When magnesium metastannate (MgSnO₃) (space group C2/m, #12) is calculated with PBEsol, the volume is 12 Å³/atom.
When MnFePtCo5 (space group Pmmm) (-1.2% uniaxial strain along [001]) is calculated with PBEsol, the largest spin moment on one atom is 2.538 μB, the energy relative to the unstrained cell is 1.590 meV/atom and the uniaxial stress, positive in tension is -3.272 GPa.
We ran PBE on CuPt-ordered InP₀.₅As₀.₅ (remark: doubtful: the gap is so narrow that the bands may be crossed or inverted) and found that its computed smallest direct gap is 0.086 eV.
When TiTa₂Al₉ (space group Fmmm, #69) ((001) in-plane biaxial strain of +1.5%) is calculated with r²SCAN, the computed band gap is 0.0 eV.
When ErNi₂B₂ (space group C2/c, #15) is calculated with PBE, the formation energy is -0.6 eV/atom.
When ordered Ti₀.₅Zr₀.₅C (space group P6₃mc, #186) is calculated with r²SCAN, the computed band gap is 0.0 eV.
When Ta2O5 (phase not stated) is measured, the density is 8.2 g/cm³ (given as specific gravity). When Ta2O5 (space group Pmmn) is calculated with LDA, the density is 7.770 g/cm³, the mean distance to the nearest neighbour is 1.917 Å, the lattice constant a is 3.810 Å, the lattice constant b is 12.92 Å, the lattice constant c is 3.837 Å and the shortest distance from Ta to another atom is 1.889 Å.
We ran PW91 on Ga₂AlN₃ (space group P6₃mc, #186) (remark: doubtful: it includes the strain energy of another functional's geometry) and found that its energy relative to the P3m1 order with 33% unlike pairs is 0.057 meV/atom.